Computed values

- 8-formula-unit perovskite BaZrO3 supercell with 1 Bi_Ba and 1 K_Ba, most stable configuration found, stress-free, Pm symmetry, pseudocubic setting (a ≤ b ≤ c): PBEsol on r2SCAN+rVV10 geometries (remark: not checked against measurements) mean Born effective charge of O along a -2.95 e, mean Born effective charge of O along b -2.87 e, mean Born effective charge of O along c -2.89 e
- rock-salt CaO with 4 Sr for Ca in 16 formula units, one quasi-random cell, stress-free, space group Fmm2, pseudocubic axes a ≤ b ≤ c: PBEsol on r2SCAN+rVV10 geometries (remark: not checked against measurements) mean Born effective charge of O along a -2.39 e, mean Born effective charge of O along b -2.39 e, mean Born effective charge of O along c -2.38 e
- perovskite SrTiO3 with 4 Ba for Sr and 4 Zr for Ti in 8 formula units, one quasi-random cell, stress-free, space group P1, pseudocubic axes a ≤ b ≤ c: PBEsol on r2SCAN+rVV10 geometries (remark: not checked against measurements) mean Born effective charge of O along a -2.95 e, mean Born effective charge of O along b -2.93 e, mean Born effective charge of O along c -2.89 e
- Ba-site co-substituted BaZrO3 perovskite (1 La + 1 Li, 8-f.u. cell), most stable configuration found, stress-free, Pm symmetry, pseudocubic setting (a ≤ b ≤ c): PBEsol on r2SCAN+rVV10 geometries (remark: not checked against measurements) mean Born effective charge of O along a -2.93 e, mean Born effective charge of O along b -2.91 e, mean Born effective charge of O along c -2.85 e
- anatase-type TiO2 containing 1 oxygen vacancy and 2 Ti-site Ga for every 24 formula units, zero-stress geometry in Pm, lowest-energy atomic arrangement found, directions of the perfect anatase cell, taking a ≤ b: PBEsol on r2SCAN+rVV10 geometries (remark: not checked against measurements) mean Born effective charge of O along a -3.15 e, mean Born effective charge of O along b -3.03 e, mean Born effective charge of O along c -2.79 e